Simulation summary

Formula  System  Theory  Remark  Result
hydroxylated bixbyite In2O3(111) surface with 3.4 bridging OH groups per nm²  In atom (in CH4InO; bonded to O and C, and to 2 O of the surface) of the adsorbed product of the step O-InMe2* + H2O → O-InMe(OH)* + CH4 (earlier: InMe3 binds at O-H and loses Me as CH4), coverage 0.56 per nm²  r²SCAN ΔSCF on r²SCAN+rVV10 geometries  its lab check passed, but had no case like this; the product may have lower forms  In 3d5/2 BE shift from the substrate signal 1.00 eV; In 3d5/2 CLS in the initial-state approximation, relative to the substrate peak 0.56 eV; final-state relaxation term in BE(In 3d5/2) − BE(substrate In 3d5/2) 0.44 eV
bare In0.5Ga0.5As(110)  surface In atom (bonded to 3 As, and to Cl of the adsorbate; 0.3 Å below the adsorbate-free surface's top heavy atom) beside reacted Cl2 (split into Cl (on In) and Cl (on As)), coverage 0.69 per nm²  HSE06 ΔSCF on r²SCAN+rVV10 geometries  its lab check passed, but had no case like this; the alloy is an ordered stand-in; other products may be lower  In 3d5/2 BE shift from the substrate signal 0.16 eV
clean InP(110)  surface In atom (bonded to 3 P, and to N of the adsorbate; 0.5 Å below the adsorbate-free surface's top heavy atom) beside intact adsorbed NH3, coverage 0.68 per nm²  HSE06 ΔSCF on r²SCAN+rVV10 geometries  its lab check passed, but had no case like this  In 3d5/2 BE shift from the substrate signal 0.04 eV
clean InAs(110)  surface In atom (bonded to 3 As, and to Cl of the adsorbate; 0.3 Å below the adsorbate-free surface's top heavy atom) beside the adsorbed product of the step HfCl4 → HfCl3* + Cl*, coverage 0.64 per nm²  PBEsol ΔSCF on r²SCAN+rVV10 geometries  its lab check passed, but had no case like this; the product may have lower forms  In 3d5/2 BE shift from the substrate signal 0.09 eV
clean amorphous Al2O3  In atom (bonded to 2 C, and to O of the surface) of intact adsorbed InMe3, coverage 0.90 per nm²  PBEsol ΔSCF on r²SCAN+rVV10 geometries  not checked against measurements; one small patch, and a learned potential made the glass; partly dissociated, with a bond stretched by over 18%; at best metastable, as a reacted form is lower  core-level shift (CLS) of In 3d5/2 relative to indium coordinated by 3 C in a free trimethylindium molecule 0.34 eV
hydroxylated h-La2O3(0001) with 10.0 OH nm⁻²  In atom (in C2H6In; bonded to 2 C, and to 2 O of the surface) of the adsorbed product of the step O-H* + InMe3 → O-InMe2* + CH4, coverage 0.83 per nm²  HSE06 ΔSCF on r²SCAN+rVV10 geometries  not checked against measurements; one of several forms of this termination; the surface is metastable, as it has a lower form; the product may have lower forms; a little less sure, as it converged slowly  core-level shift (CLS) of In 3d5/2 relative to indium coordinated by 3 C in a free trimethylindium molecule -2.28 eV
OCH3-terminated α-cristobalite SiO2(101) (4.9 OCH3/nm²)  In atom (in C2H6In; bonded to 2 C, and to O of the surface) of reacted InMe3 (split into C2H6In (on O) and C2H6 (with CH3 from the slab, with no bond to the surface)), coverage 0.61 per nm²  PBEsol ΔSCF on r²SCAN+rVV10 geometries  not checked against measurements; other products may be lower  core-level shift (CLS) of In 3d5/2 relative to indium coordinated by 3 C in a free trimethylindium molecule -0.98 eV